compound & symmetry & case & theory & remark & result \\
\hline
rhombohedral indium gallium zinc oxide (ZnInGaO$_{4}$) & R3m, rhombohedral & chromium on the gallium site, modeled as ordered, defect of charge +1 with 2 unpaired spins, ignoring phonon scattering by free carriers, mean over all directions & r2SCAN + T-matrix and Boltzmann transport & this method missed its lab check on dopants that give free carriers; the defect's scattering is probably a little low; leaves out scattering by the defect's spin or reorientation; the real, disordered material conducts heat much less well & lattice thermal conductivity at 300 K (1e17 defects/cm³) 24.8 W/(m K); lattice thermal conductivity at 300 K (1e18 defects/cm³) 24.8 W/(m K); lattice thermal conductivity at 300 K (1e19 defects/cm³) 24.7 W/(m K); lattice thermal conductivity at 300 K (1e20 defects/cm³) 23.9 W/(m K); lattice thermal conductivity at 300 K (1e21 defects/cm³) 19.5 W/(m K) \\
Co/Si-terminated CoSi(100): SiH$_{3}$OC(CH$_{3}$)(CHC(CH$_{3}$)(O))* -> acac* + SiH$_{3}$* & - & acac: acetylacetonate & rev-vdW-DF2 & it probably has a faster way to split & O-Si distance in the transition state (breaking bond) 2.44 Å; magnitude of the transition state's imaginary frequency (rigid slab) 177 cm-1; net Bader charge on the adsorbate in the transition state -1.28 e; zero-point correction to the forward barrier -0.04 eV \\
gaseous TiBr & - & name: titanium monobromide & r2SCAN-D4//ωB97X-D3(BJ) & the doublet is spin-contaminated, so the true gap may differ much & electronic energy of the doublet relative to the quartet 0.59 eV \\
pair of neutral S and Kr atoms in vacuum & - & lowest-lying state found, unrestricted orbitals & scalar-relativistic LDA & unlike r2SCAN's & net number of unpaired spins (2.4 Å apart) 0.00 \\
cubic zinc selenide (ZnSe) & F$\bar{4}$3m, cubic & shifted (110) antiphase boundary, sheared in-plane away from the ideal structure, repeat length 30 Å & TASK on r2SCAN geometries & not checked against measurements; a shift away from the gap comes only from the repetition & calculated band gap narrowing 0.064 eV; valence band edge relative to the perfect crystal's 0.106 eV; conduction band edge relative to the perfect crystal's 0.042 eV \\
monoclinic La$_{5}$Ru$_{2}$ & C2/c, monoclinic & structure optimized with r2SCAN, axes chosen so that a > c > b & r2SCAN + SOC + Boltzmann transport with a constant mean free path & the same calculation in r2SCAN missed its lab check & ordinary weak-field Hall coefficient at 295 K (negative if electron-like) (averaged over directions) -0.101 ×10⁻¹⁰ m³/C \\
amorphous SiO2 of low density & - & one Ne atom, at one cell's bottleneck, in a ring of 9 Si and 9 O atoms, centred 2.68 Å from the nearest atom of the undisturbed glass, closest contact Ne to O 2.74 Å & r2SCAN+rVV10 & not checked against measurements; the glass is a bond-switching model & barrier to permeation (highest point of the easiest path through the glass, relative to the free gas) -0.06 eV; barrier to diffusion (highest point of the easiest path through the glass, relative to the lowest site) 0.07 eV; zero-point correction to the barrier to permeation 0.01 eV \\
Si–H bond-breaking step for Si(OSiH$_{3}$)$_{3}$-H + HF in aqueous solution (Si native oxide cluster model) & - & explicit solvation by 3 further H2O, 1 mol dm⁻³ etchant, by an associative mechanism & ωB97M-V/C-PCM//B3LYP-D4 & this method missed its lab check & Gibbs energy barrier at 25 °C (largest rise from the reactants or any minimum reached first) 91.8 kJ/mol; log10 of the Eyring rate per bond in s⁻¹ (25 °C, 1 mol/L of etchant) -3.3 \\
SiCl$_{4}$/Mo(110), clean surface & - & not dissociated, surface concentration 0.89E14 cm-2 & rev-vdW-DF2 & at best metastable, as a reacted form is lower in r2SCAN+rVV10 & shortest bond from adsorbate Cl to surface Mo 2.71 Å \\
gaseous Pt(CO)3(NH3) & - & name: amminetricarbonylplatinum & ωB97M-V//ωB97X-D3(BJ) & - & Pt 5d share of the orbital emptied by vertical ionization 60 %; N 2p share of the orbital emptied by vertical ionization 14 %; C 2p share of the orbital emptied by vertical ionization 8 %; O 2p share of the orbital emptied by vertical ionization 6 %; Pt 6s share of the orbital emptied by vertical ionization 4 %; root-mean-square radius of the orbital emptied by vertical ionization 1.6 Å \\
a-Si$_{3}$N$_{4}$ with an areal density of 4.3 per nm² for NH$_{2}$ and 4.3 per nm² for NH & - & reaction N-[C4H8O]* + Ru(EtCp)2 → N-Ru(EtCp)* + [C4H8O]EtCp* (Ru(EtCp)2 = bis(ethylcyclopentadienyl)ruthenium) at a full inhibitor layer of butanal (bound by butanal → C4H8O*; 0.9 per nm²), at a gas pressure of 10 Pa, in a 1.16 nm² simulation cell & transition-state theory on optB88-vdW//r2SCAN+rVV10 & not checked against measurements; a structure isn't fully relaxed; from a constrained structure, not a true saddle; its edge-sharing tetrahedra may be unusually reactive; one patch of a glass that a learned potential made; the final products' energy is unknown; the slab has a lower form; with estimated vibrations & log10 of the net rate per site in s⁻¹, ignoring competing reactions (150 °C) -53.4; log10 of the net rate per site in s⁻¹, ignoring competing reactions (250 °C) -43.3; log10 of the net rate per site in s⁻¹, ignoring competing reactions (350 °C) -36.5 \\
zinc-blende GaAs & F-43m & Sn on Ga's site, charge +1 & PBEsol & - & distance from Sn to As (the 4 nearest As) 2.60 Å; stretching force constant between Sn and As (the 4 nearest As) 6.6 eV/Å² \\
amorphous Al$_{2}$O$_{3}$ surface bearing 7.2 OH groups per nm² & - & reaction [C2H3O2]* + WF6 → F* + [C2H3O2]WF5* at a full inhibitor layer of acetic acid (bound by AcOH + OH* → C2H3O2* + H2O; 5.4 per nm²), at a gas pressure of 10 Pa, in a 1.11 nm² simulation cell & transition-state theory on ωB97M-V//r2SCAN+rVV10 & not checked against measurements; an unconfirmed saddle; one patch of a glass that a learned potential made; other bonds change too; the reference layer relaxed to a lower form; the slab has a lower form; with estimated vibrations & Arrhenius activation energy of the reaction from the adsorbed state (400 °C) 1.44 eV; log10 of the rate constant of the reaction from the adsorbed state in s⁻¹ (400 °C) 2.5; log10 of the reverse rate constant in s⁻¹ (400 °C) 6.6; log10 of the forward rate per site in s⁻¹, ignoring the reverse reaction (400 °C) -8.2 \\
amorphous-phase TaN & - & melt-quench model & PBEsol & a learned potential made the glass & density of states at the Fermi level 0.34 states/(eV atom); energy above the P-6m2 crystal 0.494 eV/atom \\
bare TiN(100) surface & - & reaction [C2H6N]* + MoCp2H2 → H* + [C2H6N]MoH(C5H5)2 (MoCp2H2 = bis(cyclopentadienyl)dihydridomolybdenum) at a full inhibitor layer of bis(dimethylamino)dimethylsilane (bound by SiMe2(NMe2)2 → SiC4H12N* + C2H6N*; 1.1 per nm²), in-plane cell area 1.78 nm² & r2SCAN+rVV10 & not checked against measurements & reaction energy (from the separated reactants to the separated products) 1.41 eV \\
W substituting for Al at the Σ5 (310)[001] symmetric tilt grain boundary in CsCl-type IrAl & - & one solute atom per 0.85 nm² & PBEsol & not checked against measurements & Rice-Wang change in the work of separation per solute atom (negative if embrittling) (solute at its most stable site on either fracture surface) 0.13 eV \\